Computed values

When intermetallic CsK3Ag2Bi2 (Pm, No. 6) is calculated with DFT (r2SCAN) (remark: doubtful: it includes the strain energy of another functional's geometry), the K2AgBi–Cs2AgBi mixing energy (Cmcm endmembers as reference) is 12.66 meV/atom.